Calculated properties

r2SCAN with HSE06 band edges gives a vacant F site (Va$_\text{F}$) in RbZnBe$_3$F$_9$ in P$\bar{6}$c2, no. 188 (site 12l at 0.08 0.42 0.12) an emission FWHM at 300 K for hole capture in charge state 0 of 1.08 eV.

r2SCAN meta-GGA gives Fe$_6$Si(10$\bar{1}$7) in R$\bar{3}$m, no. 166 (Fe$_6$Si-terminated, with Fe$_6$Si beneath) an E$_{vac}$ − E$_F$ of 4.73 eV.

r2SCAN with HSE06 band edges gives N at the O position (N$_\text{O}$) in NASICON-type SrZr$_4$(PO$_4$)$_6$ (site 18f at 0.0 0.18 0.09) an emission FWHM at 300 K for electron capture in charge state 0 of 0.88 eV.

r2SCAN meta-GGA predicts that sillimanite-type lithium zinc fluorosulphate(100) (O-terminated, with ZnSO$_2$ beneath, from the bulk band edges) has a valence band maximum below the vacuum level of 8.44 eV.

r2SCAN with HSE06 band edges gives Sm at the Sr position (Sm$_\text{Sr}$) in strontium tungsten oxide in P4/nbm, no. 125 (in the growth that favours it most) (remark: further charges may be stable) a ΔE$_f$(q = +1) with the Fermi energy at the VBM of -3.58 eV and a ΔE$_f$(q = 0) with the Fermi energy at the VBM of 0.66 eV.

r2SCAN with HSE06 band edges predicts that H in an interstitial position (H$_\text{i}$) in CaMg$_2$As$_2$ in P$\bar{3}$m1, no. 164 (in the growth that favours it most) has a formation energy with the Fermi level at midgap of 1.98 eV.

HSE06 hybrid DFT gives O at the As position (O$_\text{As}$) in AgIn$_2$AsS$_2$ in I$\bar{4}$m2, no. 119 an E(+/0) - E$_{VBM}$ of 0.80 eV and an E$_{CBM}$ - E(+/0) of 0.00 eV.

r2SCAN meta-GGA predicts that Ca$_3$Au$_3$In(100) in Pnma, no. 62 (Ca-terminated, with Ca and Au beneath) has an E$_{vac}$ − E$_F$ of 2.61 eV.